Simulation summary

According to HSE, tetragonal K₂CdGeSe₄ [I4̄] has a lattice constant a of 7.544 Å, a lattice constant c of 8.817 Å, a density of 3.833 g/cm³ and a mean distance to the nearest neighbour of 2.652 Å. According to r2SCAN0, trigonal PbAs₄Se₇ [P3̄m1] has a theoretical smallest direct gap of 1.422 eV. At the SevenNet-0 (machine-learned potential) level, monoclinic Hf₄Pt₃Co [Pm] shows a bulk modulus of 159 GPa. According to PBEsol+DMFT, 1T-Nb2CS2 [P-3m1] (+2.25% shear strain between [1-100] and [0001]) has a largest lasting moment of a d shell in the paramagnet of 0.052 μB, a largest instantaneous moment of a d shell of 1.660 μB and a mass enhancement of the quasiparticles of 1.049.